Calculations on B in an interstitial position (B$_{\mathrm{i}}$) in 4H-silicon carbide in P6$_3$mc (4H polytype, charge +3, C3v symmetry, atom: the defect's B, with 4 C and 6 Si as neighbours) with r2SCAN yield an Einstein frequency along the stiffest axis (all other atoms fixed) of 525 cm-1, a second-highest vibrational wavenumber from the single-atom partial Hessian (all other atoms frozen) of 521 cm-1 and a lowest vibrational wavenumber from the single-atom partial Hessian (all other atoms frozen) of 517 cm-1. With r2SCAN, we obtain for the C-Ge pair (CSi–GeSi) in beta-silicon nitride (charge +1, C1 symmetry, atom: the defect's C, with 3 N as neighbours) an Einstein frequency along the stiffest axis (all other atoms fixed) of 1090 cm-1, a second-highest vibrational wavenumber from the single-atom partial Hessian (all other atoms frozen) of 1051 cm-1 and a lowest vibrational wavenumber from the single-atom partial Hessian (all other atoms frozen) of 601 cm-1. Calculations on the N-N pair (N$_{\mathrm{i}}$–N$_{\mathrm{i}}$) in m-hafnium dioxide (charge +4, Ci symmetry, atom: the other of the defect's two N, with 2 O, 1 N and 4 Hf as neighbours) with r2SCAN yield an Einstein frequency along the stiffest axis (all other atoms fixed) of 858 cm-1, a second-highest vibrational wavenumber from the single-atom partial Hessian (all other atoms frozen) of 750 cm-1 and a lowest vibrational wavenumber from the single-atom partial Hessian (all other atoms frozen) of 684 cm-1. Calculations on a substitutional N impurity at the O site (NO) in α-quartz silicon dioxide in P3$_2$21 (charge 0, C1 symmetry, atom: the defect's N, with 2 Si as neighbours) with HSE06 at r2SCAN's lattice yield an Einstein frequency along the stiffest axis (all other atoms fixed) of 981 cm-1. With r2SCAN, we obtain for the C-Hf pair (CAl–HfAl) in α-aluminium oxide (charge +2, C3 symmetry, atom: the defect's C, with 3 O as neighbours) an Einstein frequency along the stiffest axis (all other atoms fixed) of 1236 cm-1, a second-highest vibrational wavenumber from the single-atom partial Hessian (all other atoms frozen) of 1233 cm-1 and a lowest vibrational wavenumber from the single-atom partial Hessian (all other atoms frozen) of 735 cm-1. Calculations on the Sn-Si pair (Sn$_{\mathrm{Si}}$–Si$_{\mathrm{i}}$) in silicon-I (charge +2, C2v symmetry, atom: the defect's Si, with 9 Si and 1 Sn as neighbours) with RPBE at r2SCAN's lattice yield an ω$_E$ (stiffest axis, all other atoms clamped, 64-site cell, 1 k-point) of 257 cm-1. Calculations on the C-N pair (CO–NO) in bixbyite indium sesquioxide in Ia$\bar{3}$ (charge +3, C1 symmetry, atom: the defect's C, with 1 N, 2 O and 1 In as neighbours) with r2SCAN yield an Einstein frequency along the stiffest axis (all other atoms fixed) of 1287 cm-1, a second-highest vibrational wavenumber from the single-atom partial Hessian (all other atoms frozen) of 1039 cm-1 and a lowest vibrational wavenumber from the single-atom partial Hessian (all other atoms frozen) of 714 cm-1. With r2SCAN, we obtain for the Al-H pair (Al$_{\mathrm{Ti}}$–H$_{\mathrm{i}}$) in anatase titania in I4$_1$/amd (charge 0, C1 symmetry, atom: the defect's H, with 1 O as neighbours) an Einstein frequency along the stiffest axis (all other atoms fixed) of 3477 cm-1, a second-highest vibrational wavenumber from the single-atom partial Hessian (all other atoms frozen) of 937 cm-1 and a lowest vibrational wavenumber from the single-atom partial Hessian (all other atoms frozen) of 734 cm-1. With RPBE at r2SCAN's lattice, we obtain for the Al-vacancy pair (AlSi–VO) in Si$_2$N$_2$O (disilicon dinitride oxide) in Cmc2$_1$ (charge +1, C1 symmetry, atom: the defect's Al, with 3 N as neighbours) an Einstein frequency along the stiffest axis (all other atoms fixed) of 631 cm-1.